DFT results

Al at the Rh/SiO$_{2}$ coincidence phase boundary, (111) plane of Rh against the O-terminated (0001) plane of α-quartz SiO$_{2}$, most stable interstitial site, 0.81 nm² per solute atom, 13:4 coincidence of surface unit cells, 13.9° in-plane rotation, strain in SiO$_{2}$ of -1.5% and -1.5% by r2SCAN (remark: not checked against measurements; an idealized interface, with no sites tried inside the SiO2; an atom of the other material was displaced) -> E$_{seg}$ vs. substitutional solute in bulk Rh (E$_{seg}$ < 0: segregation favored) -2.06 eV
wurtzite BeO (P6$_{3}$mc, no. 186), C substitutional on Be, chemical potentials referenced to the elemental phases by r²SCAN with HSE06 band edges (remark: not checked against measurements) -> formation energy with the Fermi level at midgap 9.91 eV, most stable charge state with the Fermi level at midgap 2 e
a (100) superlattice of rutile TiO2 and SnO2, 2 and 2 cation planes in turn, stress-free, space group Pc by HSE06 on r²SCAN+rVV10 geometries (remark: not checked against measurements) -> calculated bandgap 3.76 eV
Si$_{0.5}$Ge$_{0.5}$(100)-2×1 surface with one hydrogen atom bonded to each end of every dimer, tetrakis(dimethylamido)hafnium adsorbed, 1.22 nm² surface unit cell by transition-state theory on r²SCAN+rVV10 (remark: not checked against measurements; one random arrangement of the alloy) -> log10[k$_{des}$,mol (s⁻¹)] at 150 °C 11.9